Calculated properties

α-cristobalite SiO2(101) with 4.9 single silanols per nm², band of the scissor of OH2 bonded to Y (one mode per cell) at the reacting site after the step Y-O-H* + HfCl4 → Y-O-HfCl3* + HCl (earlier: YCp3 binds at O-H and loses Cp as CpH, then H2O replaces the grafted group's Cp with OH, releasing CpH (twice)), 1.6 nm² cell
functional: r2SCAN+rVV10
remark: such values missed their lab check in r2SCAN+rVV10; one OH had gained or lost an atom beforehand, which the equation doesn't show; the product may have lower forms
harmonic frequency ω: 1641 cm^-1
harmonic wavenumber ν̃ of the deuterated analogue (D instead of H): 1202 cm^-1

β-Si$_{3}$N$_{4}$(0001) with 6.0 NH$_{2}$/nm² and 6.0 NH/nm², band of the free N-H stretch of hydrogen-bonded NH2 bonded to Hf and Si (one mode per cell) at the reacting site after the step N-HfCl2(NH2)* + NH3 → N-HfCl(NH2)2* + HCl (earlier: HfCl4 binds at N-H and loses Cl as HCl, then NH3 replaces the grafted group's Cl with NH2, releasing HCl), 1.5 nm² supercell
functional: r2SCAN+rVV10
remark: such values missed their lab check in r2SCAN+rVV10; the product may have lower forms
harmonic frequency ω: 3461 cm^-1
harmonic wavenumber ν̃ of the deuterated analogue (D instead of H): 2531 cm^-1